First-principles data

Q: What does r2SCAN+rVV10 give for a vertical SnSe2/PtTe2 heterostructure of monolayers (remark: unreliable, as it has next to no gap)?
A: The binding energy between the layers is 14.4 meV Å⁻², the interlayer distance d is 3.54 angstrom and the dipole-induced potential step at the interface is 0.370 eV.

Q: What does r2SCAN+rVV10 with HSE06 band edges give for a vertical PtSe2/PdSe2 heterostructure of monolayers?
A: The conduction band offset ΔEc (positive if lower in PdSe2) is -0.364 eV.

Task: estimate the r2SCAN+rVV10 with HSE06 band edges result for a tetragonal Cu2ZnGeS4(110)/orthorhombic Ca2Ge(011) stack.
Answer: valence band offset ΔEv (positive if lower in Ca2Ge) -1.05 eV and conduction band offset ΔEc (positive if lower in Ca2Ge) -0.0876 eV

Q: What does r2SCAN+rVV10 give for 1L-PtTe2 on a Ti(0001) electrode (remark: the sheet didn't stay whole)?
A: The unrelaxed W_sep is 2.25 J m⁻², the monolayer–substrate separation is 2.38 angstrom, the contact work function is 4.67 eV and the vacuum level change (sheet-covered minus bare surface) is 0.00271 eV.